First-principles data

Compound; Space group; Case; Method; Remark; Substitution energy [eV]
HfSSe; P1; P substituting for Se (site 1 of 5), 1 in 10; HSE06+D3(BJ); doubtful: it includes the strain energy of another functional's geometry; 2.57